DFT results

With r2SCAN+rVV10 on r2SCAN geometries, we obtain for cleavage along a (0001) plane doped with Te at Ru sites in Ru (space group P6_3/mmc) (1 Te per 4 primitive in-plane unit cells (planar density 3.95 × 10¹⁴ cm⁻²), electrically neutral cell, fracture plane between layers initially 2.13 Å apart) (remark: not checked against measurements) a change in the rigid work of separation per Te atom (from the pure crystal's) of -2.61 eV, a peak traction (in rigid separation, estimated at r2SCAN's peak opening) of 32.0 GPa and a relative change in the peak traction (from the pure crystal's, estimated at r2SCAN's peak opening) of -23.9 %.